Task: estimate the MS2 result for LaCo₂As₂ (No. 139).
Answer: density of states at the Fermi level 0.425 states/eV per atom, spin polarisation near the Fermi level 12.37 % and largest spin moment on one atom 0.894 μB

Q: What does LDA give for 1T-CrTe₂ (same cell size and shape as RhTe₂)?
A: The density of states at the Fermi level is 0.657 states/eV per atom, the mean Fermi velocity is 4.828 10⁵ m/s, the spin polarisation near the Fermi level is 41.37 % and the largest spin moment on one atom is 2.568 μB.

Task: estimate the rSCAN result for Ag2Ga (P-62m) (at 3 GPa) (remark: doubtful).
Answer: density of states at the Fermi level 0.331 states/eV per atom

Task: estimate the rev-vdW-DF2 result for ordered Pb₃P₀.₅As₁.₅ (No. 166) ((0001) biaxial strain, ε = +0.5%) (remark: doubtful: the k-mesh, or the interpolation on it, may be too coarse).
Answer: density of states at the Fermi level 0.181 states/eV per atom

Task: estimate the RPBE result for VSi (Fm-3m).
Answer: density of states at the Fermi level 1.051 states/eV per atom and mean Fermi velocity 3.514 10⁵ m/s

Q: What does LDA give for TiPtS₂Se₂ (No. 10) (same cell size and shape as SnPtS₂Se₂)?
A: The density of states at the Fermi level is 0.395 states/eV per atom.

Task: estimate the LDA result for InCuS (No. 67).
Answer: density of states at the Fermi level 0.219 states/eV per atom

Task: estimate the r²SCAN result for hexagonal Ag₂O (No. 164) (-2% [11-20] uniaxial strain).
Answer: density of states at the Fermi level 0.635 states/eV per atom, mean Fermi velocity 3.712 10⁵ m/s, energy relative to the unstrained cell 0.923 meV/atom and uniaxial stress, positive in tension -1.056 GPa

Task: estimate the LAK result for Pb₂ZrNbO₆ (No. 123) (at 9 GPa).
Answer: density of states at the Fermi level 0.395 states/eV per atom

Q: What does GGA-PBEsol give for NbZrCN (P4/mmm) (-0.5% uniaxial strain along [100])?
A: The density of states at the Fermi level is 0.350 states/eV per atom, the mean Fermi velocity is 7.912 10⁵ m/s, the energy relative to the unstrained cell is 0.409 meV/atom and the uniaxial stress, positive in tension is -2.182 GPa.

Task: estimate the optB86b-vdW result for ordered Sn₀.₅Ge₀.₅ (No. 12).
Answer: density of states at the Fermi level 0.503 states/eV per atom

Q: What does r²SCAN give for Pd2HgAg (C2/m) (-1% biaxial strain in the (010) plane)?
A: The density of states at the Fermi level is 0.443 states/eV per atom, the energy relative to the unstrained cell is 2.061 meV/atom and the mean in-plane stress, positive in tension is -1.664 GPa.

Task: estimate the LAK result for HfZrN (Cmmm) (at 16 GPa).
Answer: density of states at the Fermi level 0.379 states/eV per atom

Q: What does GGA-PBE give for TaIrAl₂ (No. 119) (+1.2% [110] uniaxial strain)?
A: The density of states at the Fermi level is 0.562 states/eV per atom and the mean Fermi velocity is 3.407 10⁵ m/s.

Q: What does GGA-PBEsol give for PtPdCo₂Si₄ (No. 6) (-3% [010] uniaxial strain)?
A: The density of states at the Fermi level is 0.305 states/eV per atom.

Q: What does PW91 give for ScCd₄ (No. 87)?
A: The density of states at the Fermi level is 0.521 states/eV per atom.

Q: What does r²SCAN give for Ca₂ZrNbO₆ (No. 87)?
A: The density of states at the Fermi level is 0.272 states/eV per atom.

Task: estimate the GGA-PBEsol result for L12 FeNi₃ (No. 221) (+1.5% [001] uniaxial strain).
Answer: density of states at the Fermi level 0.766 states/eV per atom, mean Fermi velocity 3.239 10⁵ m/s, spin polarisation near the Fermi level -60.77 %, largest spin moment on one atom 2.868 μB, energy relative to the unstrained cell 1.400 meV/atom and uniaxial stress, positive in tension 2.939 GPa
Experimentally, unstrained FeNi3 (Cu3Au type, Pm-3m) has an ordered moment of 2.99 μB (for Fe, ordered state).

Q: What does GGA-PBE give for NbSiC₂ (No. 186) (at 8 GPa)?
A: The density of states at the Fermi level is 0.437 states/eV per atom.

Task: estimate the LDA result for NaCl-type VO (same cell size and shape as VN).
Answer: density of states at the Fermi level 1.042 states/eV per atom, mean Fermi velocity 4.943 10⁵ m/s, elastic constant C11 683.4 GPa, elastic constant C12 178.9 GPa, elastic constant C44 -74.49 GPa and largest spin moment on one atom 0.000 μB

Q: What does GGA-PBE give for WTaGeSi₃ (No. 99) (applied [100]–[001] shear of +6.75%)?
A: The density of states at the Fermi level is 0.225 states/eV per atom.

Task: estimate the RPBE result for HfSnS₂Se₂ (No. 10) (under biaxial strain of +1% in the (100) plane, other dimensions fixed).
Answer: density of states at the Fermi level 0.124 states/eV per atom

Q: What does GGA-PBE give for TiTa (No. 221)?
A: The density of states at the Fermi level is 2.098 states/eV per atom and the mean Fermi velocity is 3.656 10⁵ m/s.

Task: estimate the r²SCAN result for a 2D sheet of TiPS₃ (remark: doubtful).
Answer: density of states at the Fermi level 0.231 states/eV per atom, spin polarisation near the Fermi level -96.43 % and largest spin moment on one atom 0.750 μB

Task: estimate the optB86b-vdW result for PtPdNi2Si4 (Pm).
Answer: density of states at the Fermi level 0.378 states/eV per atom

Task: estimate the LAK result for In₂SbBi (No. 99) (at 6 GPa).
Answer: density of states at the Fermi level 0.326 states/eV per atom

Task: estimate the LAK result for bcc Fe (No. 229).
Answer: density of states at the Fermi level 0.735 states/eV per atom, mean Fermi velocity 5.001 10⁵ m/s, spin polarisation near the Fermi level -67.57 % and largest spin moment on one atom 2.898 μB
Experimentally, Fe (Im-3m) has an ordered moment of 2.22 μB (bcc, for Fe, polarised neutron diffraction).

Task: estimate the SCAN result for FeCoZnSi (No. 216) (at 3 GPa).
Answer: density of states at the Fermi level 0.554 states/eV per atom, mean Fermi velocity 3.599 10⁵ m/s, spin polarisation near the Fermi level -57.76 % and largest spin moment on one atom 2.712 μB

Q: What does LDA give for CoPt₂Fe (No. 123)?
A: The density of states at the Fermi level is 0.860 states/eV per atom, the mean Fermi velocity is 3.572 10⁵ m/s, the spin polarisation near the Fermi level is -49.38 % and the largest spin moment on one atom is 2.929 μB.

Task: estimate the LDA result for α-Ta₂C (No. 164) (under biaxial strain of +2.4% in the (0001) plane, other dimensions fixed).
Answer: density of states at the Fermi level 0.238 states/eV per atom, mean Fermi velocity 4.040 10⁵ m/s, energy relative to the unstrained cell 32.16 meV/atom and mean in-plane stress, positive in tension 15.18 GPa

Q: What does PBE+D3 give for ordered In₀.₅Ga₀.₅Sb₀.₇₅P₀.₂₅ (No. 160) ((0001) biaxial strain, ε = +1%)?
A: The density of states at the Fermi level is 0.110 states/eV per atom, the energy relative to the unstrained cell is 1.717 meV/atom and the mean in-plane stress, positive in tension is 0.907 GPa.

Task: estimate the PBE+D3(BJ) result for AgIn₂N (No. 123).
Answer: density of states at the Fermi level 0.384 states/eV per atom